When a suspended (110)-oriented film, 1.82 nm in thickness, of titanium disilicide in #63 (atomic layers: 32, termination: Si on both faces, as-cut spacing to next Si layer: 0.40 Å) is calculated with PBEsol on rescaled r²SCAN geometries (remark: this method missed its lab check on elements' work functions), the work function is 4.95 eV.

We ran RPBE on rescaled r²SCAN geometries on an isolated [0001] nanowire with a diameter of 0.65 nm, made of tantalum heminitride in #164 (12 atoms per unit cell, composition Ta8N4) (remark: this method missed its lab check on elements' work functions) and found that its work function is 3.51 eV.